DFT results

DFT-r2SCAN gives tetragonal LiFeCr₂O₈ (P4̄, no. 81) a max. atomic moment of 3.60 Bohr magnetons, a saturation magnetization of 0.00 T and an energy of the lowest non-ferromagnetic order relative to the ferromagnetic state of -21 meV per magnetic atom.